DFT results

r2SCAN+rVV10 gives Li₃PrPm₂Te₆ in C2/m an average Li Bader charge of 0.91 e, an average Pr Bader charge of 1.76 e, an average Pm Bader charge of 1.75 e and an average Te Bader charge of -1.33 e.